First-principles data

ZrNbSi2 (Pmmm)
functional: PET-OMat-S (machine-learned potential)
lowest optical phonon frequency at Γ (imaginary shown as negative): -107.8 cm-1

InGa2AlSe6 (Cm, #8)
functional: MACE-MPA-0+D3(BJ) (machine-learned potential)
remark: doubtful: it relaxed to a cell whose proportions differ from the given one's by over 8%
lowest optical phonon frequency at Γ (imaginary shown as negative): 44.31 cm-1

NbW (Cmmm, #65), [010] axis strained uniaxially by -0.75%
functional: PET-OMat-S (machine-learned potential)
lowest optical phonon frequency at Γ (imaginary shown as negative): 149.7 cm-1

Sr3ZnO4 (Pm-3m)
functional: PBEsol
lowest optical phonon frequency at Γ (imaginary shown as negative): -258.5 cm-1

Ta2Mo (Fmmm, #69)
functional: PET-OMAD-S (machine-learned potential)
lowest optical phonon frequency at Γ (imaginary shown as negative): 84.98 cm-1

purple gold (AuAl2), [001] axis strained uniaxially by -1.6%
functional: PBEsol
lowest optical phonon frequency at Γ (imaginary shown as negative): 228.8 cm-1

HgCd3S3Se (P3m1)
functional: Stillinger-Weber (force field)
lowest optical phonon frequency at Γ (imaginary shown as negative): 49.56 cm-1

InAl5As6 (Pmm2)
functional: r2SCAN
lowest optical phonon frequency at Γ (imaginary shown as negative): 55.20 cm-1
orientationally averaged electronic relative permittivity ε_r,∞: 8.717
polarization-averaged long-wavelength refractive index: 2.952

pyrite-type RuS2 (Pa-3), at 9 GPa
functional: PBEsol
lowest optical phonon frequency at Γ (imaginary shown as negative): 187.5 cm-1

BaPbRu2O6 (Imm2, #44)
functional: MACE-MPA-0 (machine-learned potential)
lowest optical phonon frequency at Γ (imaginary shown as negative): 17.35 cm-1

ZrN (P6_3/mmc, #194), uniaxial strain ∥ [0001]: +1%, transverse dimensions constant
functional: SevenNet-l3i5 (machine-learned potential)
lowest optical phonon frequency at Γ (imaginary shown as negative): 164.0 cm-1

Sr2ZrPbO6 (P4/mmm)
functional: SevenNet-0 (machine-learned potential)
lowest optical phonon frequency at Γ (imaginary shown as negative): -92.05 cm-1